At the DFT-PBEsol level, O<sub>F</sub> in orthorhombic PbF<sub>2</sub> (Immm) (under +1.6% of biaxial strain in the (110) plane, 12.5% O) shows a unit cell dimension a of 4.021 Å, a lattice constant b of 4.234 Å, a c of 5.988 Å, a doped-site bond distance d<sub>avg</sub>, averaged over the 4 nearest neighbours of 2.441 Å and a relative change in volume per atom of -1.717 %.
According to TPSS, a free-standing 2D crystal of rhombohedral SnBiSbTe<sub>4</sub> (R3m) (2 layers) (remark: doubtful) has a CBM depth below vacuum of 4.40 eV.
According to DFT (LDA), a free-standing 2D crystal of monoclinic PtSSe (P2<sub>1</sub>/m) (2 layers) has an E<sub>vac</sub> − E<sub>VBM</sub> of 5.35 eV.
At the HSEsol level, rhombohedral PbSnSeTe (R3m) shows a calculated bandgap of 0.25 eV.
According to DFT-r2SCAN, Hf substituting for Ti in ZrTiSi4 (Amm2) (1 in 5) has a ΔE<sub>sub</sub> of 0.03 eV.
According to DFT-PBEsol, monoclinic Ga<sub>6</sub>Al<sub>2</sub>In<sub>4</sub>As<sub>3</sub>Sb<sub>9</sub> (Cm) has a ΔE<sub>f</sub> of -0.13 eV atom⁻¹.
At the PBE+D3(BJ) level, rhombohedral LuInAl<sub>2</sub>O<sub>6</sub> (R3) (remark: doubtful: it includes the strain energy of another functional's geometry) shows a mixing energy relative to InAlO<sub>3</sub> and LuAlO<sub>3</sub> in the R3c structure of 11.67 meV/atom.
At the DFT-PBEsol level, neutral Va<sub>H</sub> in trigonal Sr<sub>2</sub>MgH<sub>6</sub> (P-3m1) (27-atom cell) (remark: doubtful) shows a total magnetization of the cell of 0.999 μB.
At the DFT-PBE level, trigonal Bi<sub>3</sub>YLu<sub>2</sub>O<sub>9</sub> (P31m) shows a ρ of 9.258 g/cm^3, an average nearest-neighbor distance of 2.303 Å, a unit cell dimension a of 6.451 Å, a c of 6.020 Å, an average distance from Y to its 7 nearest neighbors of 2.396 Å and an average distance from Lu to its 7 nearest neighbors of 2.349 Å.
At the PET-OMat-S (machine-learned potential) level, Al₂As₂GaInSb₂ (Fmm2, No. 42) shows a ΔE<sub>f</sub> of -0.23 eV atom⁻¹.
According to DFT-PBEsol, a neutral N interstitial in B6PN5 (P31m) (36-atom cell, from the pure elements) has a defect formation enthalpy ΔH<sub>f</sub> of 5.78 eV.
According to DFT-PBEsol, trigonal Mg<sub>6</sub>SeS<sub>5</sub> (P31m) has a longitudinal sound velocity v<sub>l</sub> (polycrystalline) of 5.862 km s⁻¹, a transverse elastic wave velocity in the polycrystal of 2.731 km s⁻¹ and a Debye temperature from elastic constants of 321.6 K.
At the DFT-PBE level, neutral Sn<sub>Ge</sub> (next to 3 Ge and 1 Sn) in trigonal SnGe<sub>4</sub>Si (P3m1) (24-atom cell, from the pure elements) (remark: doubtful: it includes the strain energy of another functional's geometry) shows a defect formation enthalpy ΔH<sub>f</sub> of 0.40 eV.
At the DFT-PBEsol level, Nb<sub>Hf</sub> in hexagonal HfNi<sub>2</sub>Sb (P6<sub>3</sub>/mmc) (12.5% Nb) shows a mean density of states in a window of roughly ±0.4 eV centred on E<sub>F</sub> of 0.572 states/eV per atom.
According to optB88-vdW, C49 TiSi<sub>2</sub> (001) (Cmcm) (8.9 Å film) has a work function Φ of 4.70 eV. In the lab, TiSi2 (Fddd) shows a work function of 3.95 eV.
According to DFT-r2SCAN, triclinic Li<sub>5</sub>CuNb<sub>2</sub>S<sub>8</sub> (P1) (close pair) has a pair interaction energy (negative = attractive) of 0.008 eV.
At the MS2 level, GeS₃SeZr (P3m1, No. 156) shows a mean density of states in a window of roughly ±0.4 eV centred on E<sub>F</sub> of 0.091 states/eV per atom.
According to DFT-PBE, tetragonal Ga<sub>3</sub>AsP<sub>2</sub> (P4mm) has an atomic volume of 18.6 Å³/atom.
At the DFT (LDA) level, neutral Zr<sub>Ti</sub> in rhombohedral ZrTiN<sub>2</sub> (R-3m) (28-atom cell) shows a mean density of states in a window of roughly ±0.4 eV centred on E<sub>F</sub> of 0.373 states/eV per atom.
According to rev-vdW-DF2, In<sub>Ta</sub> in trigonal TaSnSe<sub>4</sub> (P-3m1) (1 in 4) has a mean density of states in a window of roughly ±0.4 eV centred on E<sub>F</sub> of 0.263 states/eV per atom.
At the DFT-PBE level, Ru<sub>Fe</sub> (next to 4 Fe and 8 Ni) in tetragonal Fe<sub>3</sub>CoNi<sub>2</sub> (P4/mmm) (under +1% of biaxial strain in the (001) plane, 16.7% Ru) shows a mean density of states in a window of roughly ±0.4 eV centred on E<sub>F</sub> of 1.184 states/eV per atom, a spin polarization P close to the Fermi level of -23.78 %, a total magnetization of the cell of 18.75 μB and a maximum atom-resolved spin moment of 2.648 μB.
According to DFT-PBEsol, Pb<sub>Sn</sub> in cubic Nb<sub>3</sub>Sn (1 in 8) has a ΔE<sub>sub</sub> of 1.11 eV.
At the SevenNet-0 (machine-learned potential) level, FeTeO4F (C2/c) (remark: not the ground state) shows a bulk modulus B of 44 GPa.
At the r²SCAN+rVV10 level, L12 AlFe<sub>3</sub> (111) (Pm-3m) (8.3 Å film) (remark: doubtful: it includes the strain energy of another functional's geometry) shows a surface formation energy of 2.50 J m-2.